Calculated properties

the study of a defect (r²SCAN, against HSE06's band edges) predicts that C replacing N (C_N) in Zn2GaPN4 [I-4] has a defect's formation energy in mid-gap, under the growth that favours it of 2.06 eV and a defect's formation energy in mid-gap on its cheapest site, under the growth that favours it of 2.06 eV.

the study of a defect (r²SCAN, against HSE06's band edges) gives Mg on Ti's site in Ca3Ti2O7 [Cmc21] a defect's formation energy in mid-gap, under the growth that favours it of 0.68 eV.

the study of a defect (r²SCAN, against HSE06's band edges, with one trapped carrier's self-interaction removed) gives Cu on Zn's site in Cd4ZnS5 [R3m] a defect's formation energy in mid-gap, under the growth that favours it of 0.17 eV.

the study of a defect (r²SCAN, against HSE06's band edges) predicts that an interstitial Cu atom (Cu_i) in Y3AlO6 [Cmc21] has a defect's formation energy in mid-gap, under the growth that favours it of 3.16 eV and a mid-gap cost of interstitial Cu from its element of 3.16 eV.

the study of a defect (r²SCAN, against HSE06's band edges) predicts that an interstitial P atom (P_i) in α-SrSiO3 has a defect's formation energy in mid-gap, under the growth that favours it of 3.85 eV and an interstitial's formation energy in mid-gap, from its element of 3.85 eV.

the study of a defect (r²SCAN, against HSE06's band edges) predicts that Mn replacing Al (Mn_Al) in Sr12Al14O33 [I-4] has a defect's formation energy in mid-gap, under the growth that favours it of 0.15 eV.

the study of a defect (r²SCAN+rVV10, against HSE06's band edges) predicts that an interstitial Fe atom (Fe_i) in Rb2US4 [I4/mmm] has a defect's formation energy in mid-gap, under the growth that favours it of 1.19 eV and an interstitial's formation energy in mid-gap, from its element of -0.51 eV.

the study of a defect (r²SCAN, against HSE06's band edges) predicts that Rh on V's site in beta-AgVO3 [Cm] has a defect's formation energy in mid-gap, under the growth that favours it of 1.78 eV.

the study of a defect (r²SCAN+rVV10, against HSE06's band edges) predicts that Ag replacing Sn (Ag_Sn) in ordered Sn0.5Ge0.5Te [Pm] has a defect's formation energy in mid-gap, under the growth that favours it of -0.34 eV and a defect's formation energy in mid-gap on its cheapest site, under the growth that favours it of -0.34 eV.

the study of a defect (r²SCAN+rVV10, against HSE06's band edges) gives an interstitial S atom (S_i) in AgSbSe [Pnma] a defect's formation energy in mid-gap, under the growth that favours it of 1.38 eV and an interstitial's formation energy in mid-gap, from its element of 0.85 eV.

the study of a defect (r²SCAN, against HSE06's band edges) gives interstitial S in ScSe2 [C2/m] a defect's formation energy in mid-gap, under the growth that favours it of 1.61 eV and an interstitial's formation energy in mid-gap, from its element of 1.23 eV.

the study of a defect (r²SCAN, against HSE06's band edges, with one trapped carrier's self-interaction removed) predicts that Mg on Sc's site in Sc3IrO6 [R-3] has a defect's formation energy in mid-gap, under the growth that favours it of -1.00 eV and a defect's formation energy in mid-gap on its cheapest site, under the growth that favours it of -1.00 eV.

the study of a defect (r²SCAN+rVV10, against HSE06's band edges) gives Mg replacing Ga (Mg_Ga) in AgGaTeS [Cc] a defect's formation energy in mid-gap, under the growth that favours it of 0.82 eV.

the study of a defect (r²SCAN+rVV10, against HSE06's band edges, with one trapped carrier's self-interaction removed) predicts that Sn replacing As (Sn_As) in Ba3TaAs3O [Pnma] has a defect's formation energy in mid-gap, under the growth that favours it of 1.37 eV and a defect's formation energy in mid-gap on its cheapest site, under the growth that favours it of 1.37 eV.

the study of a defect (r²SCAN+rVV10, against HSE06's band edges) predicts that an interstitial Au atom (Au_i) in ordered In0.875Al0.125Sb [F-43m] has a defect's formation energy in mid-gap, under the growth that favours it of 1.49 eV and an interstitial's formation energy in mid-gap, from its element of 1.08 eV.

the study of a defect (r²SCAN+rVV10, against HSE06's band edges) predicts that an interstitial Ni atom (Ni_i) in Ba2SiTe4 [P21/m] has a defect's formation energy in mid-gap, under the growth that favours it of 1.36 eV and an interstitial's formation energy in mid-gap, from its element of 0.71 eV.

the study of a defect (r²SCAN+rVV10, against HSE06's band edges) gives Cr replacing In (Cr_In) in AgHg2InS4 [Cm] a defect's formation energy in mid-gap, under the growth that favours it of 1.33 eV.

the study of a defect (r²SCAN, against HSE06's band edges) gives a Cu interstitial (Cu_i) in CuInSnSe4 [I-4] a defect's formation energy in mid-gap, under the growth that favours it of 0.03 eV and an interstitial's formation energy in mid-gap, from its element of -0.22 eV.

the study of a defect (r²SCAN, against HSE06's band edges, with one trapped carrier's self-interaction removed) predicts that Ge replacing As (Ge_As) in anti-Ruddlesden–Popper Ca4As2O [I4/mmm] has a defect's formation energy in mid-gap, under the growth that favours it of 0.56 eV.

the study of a defect (r²SCAN+rVV10, against HSE06's band edges) gives vanadium replacing In in In2SnTe [I-42d] a defect's formation energy in mid-gap, under the growth that favours it of 1.62 eV.

the study of a defect (r²SCAN, against HSE06's band edges) gives an interstitial O atom (O_i) in Cu2HgSiTeS3 [Cm] a defect's formation energy in mid-gap, under the growth that favours it of 2.79 eV and an interstitial's formation energy in mid-gap, from its element of -1.60 eV.

the study of a defect (r²SCAN, against HSE06's band edges) predicts that As replacing S (As_S) in In4GeS4 [Pa-3] has a defect's formation energy in mid-gap, under the growth that favours it of 1.15 eV.

the study of a defect (r²SCAN+rVV10, against HSE06's band edges) gives P replacing S (P_S) in N3SO2F [Cc] a defect's formation energy in mid-gap, under the growth that favours it of 1.80 eV.

the study of a defect (r²SCAN+rVV10, against HSE06's band edges) predicts that an interstitial Se atom (Se_i) in BiSbTe3 [P2/m] has a defect's formation energy in mid-gap, under the growth that favours it of 1.53 eV and an interstitial's formation energy in mid-gap, from its element of 1.16 eV.